Calculated properties

Calculations on trigonal As1 Ga3 Sb2 [P3m1, no. 156] (+2% (0001) biaxial strain) with CHGNet 0.3.0 (machine-learned potential) yield a total energy per atom referenced to zero strain of 3.015 meV/atom and an average of the two in-plane principal stresses (tension taken as positive) of 0.838 GPa.

With r2SCAN meta-GGA, we obtain for rhombohedral Al1 Ga1 Sb2 [R3m, no. 160] (sheared by +3.38% between the [1-100] and [11-20] axes) a total energy per atom referenced to zero strain of 3.755 meV/atom and a τ of 1.221 GPa.